{"formula": "ZrPt2Se4Te2", "sg": "P3m1", "xc": "HSE06+D3(BJ)", "N(E) within ~0.2 eV of E_F [states/eV per atom]": 0.129}
{"formula": "Pt2AlSi2", "sg": "C2/m", "xc": "SOGGA11", "N(E) within ~0.2 eV of E_F [states/eV per atom]": 0.248}
{"formula": "Ni5Re", "sg": "Cmmm", "xc": "HISS", "N(E) within ~0.2 eV of E_F [states/eV per atom]": 0.421}
{"formula": "tin (Sn)", "sg": "P-62m", "xc": "LDA", "N(E) within ~0.2 eV of E_F [states/eV per atom]": 0.588}
{"formula": "CaCu2As2", "sg": "I4/mmm", "xc": "r²SCAN", "N(E) within ~0.2 eV of E_F [states/eV per atom]": 0.339, "orientationally averaged unscreened plasma frequency [eV]": 3.980, "in-plane Drude plasma frequency [eV]": 4.068, "Drude ħω_p (c-axis component) [eV]": 3.797, "directionally averaged resistivity–mean free path product [10⁻¹⁶ Ω m²]": 18.53, "basal-plane ρλ [10⁻¹⁶ Ω m²]": 18.26}
{"formula": "Al4N2PAs", "sg": "P3m1", "xc": "r²SCAN", "N(E) within ~0.2 eV of E_F [states/eV per atom]": 0.046}
{"formula": "ZnNbSc2", "sg": "P4/mmm", "case": "under biaxial strain of -3.6% in the (100) plane", "xc": "TASK", "N(E) within ~0.2 eV of E_F [states/eV per atom]": 0.747, "average Fermi velocity [10⁵ m/s]": 3.794}
{"formula": "Ta2TiSi2C5", "sg": "P3m1", "xc": "r2SCAN+SOC", "N(E) within ~0.2 eV of E_F [states/eV per atom]": 0.325}
{"formula": "SnInTi4C2", "sg": "P-6m2", "xc": "HSE", "N(E) within ~0.2 eV of E_F [states/eV per atom]": 0.287}
{"formula": "Pd2TiMg", "sg": "Fm-3m", "case": "lattice fixed to that of MgHfPd2", "xc": "BEEF-vdW", "N(E) within ~0.2 eV of E_F [states/eV per atom]": 1.013, "average Fermi velocity [10⁵ m/s]": 3.302}
{"formula": "PtRu", "sg": "P4/nmm", "xc": "r²SCAN", "N(E) within ~0.2 eV of E_F [states/eV per atom]": 0.820, "average Fermi velocity [10⁵ m/s]": 5.652, "orientationally averaged unscreened plasma frequency [eV]": 7.638, "in-plane Drude plasma frequency [eV]": 8.372, "Drude ħω_p (c-axis component) [eV]": 5.900, "directionally averaged resistivity–mean free path product [10⁻¹⁶ Ω m²]": 5.551}
{"formula": "Ag", "sg": "Fm-3m", "xc": "HSE", "N(E) within ~0.2 eV of E_F [states/eV per atom]": 0.233, "average Fermi velocity [10⁵ m/s]": 16.22}
{"formula": "GaNi2Pd", "sg": "P4/mmm", "xc": "r²SCAN", "N(E) within ~0.2 eV of E_F [states/eV per atom]": 0.613, "average Fermi velocity [10⁵ m/s]": 3.119, "DOS spin polarization near E_F [%]": -64.56, "maximum local spin moment [Bohr magnetons]": 0.479}
{"formula": "BaNi3O4", "sg": "Cmmm", "case": "on the lattice of BaCu3O4", "xc": "GGA-PBEsol", "N(E) within ~0.2 eV of E_F [states/eV per atom]": 0.565, "DOS spin polarization near E_F [%]": -72.20, "maximum local spin moment [Bohr magnetons]": 0.991}
{"formula": "AlGaNAs", "sg": "Pmn21", "case": "lattice fixed to that of GaAlNP", "xc": "r²SCAN", "N(E) within ~0.2 eV of E_F [states/eV per atom]": 0.055}
{"formula": "InBa2", "sg": "I4/mcm", "xc": "HSE", "N(E) within ~0.2 eV of E_F [states/eV per atom]": 0.760, "arithmetic mean of the Voigt and Reuss shear moduli [GPa]": 8.67, "isotropic Young's modulus in the Voigt–Reuss–Hill (VRH) scheme [GPa]": 22.11, "second-order elastic constant C11 [GPa]": 25.73, "second-order elastic constant C12 [GPa]": 15.47, "second-order elastic constant C13 [GPa]": 8.22}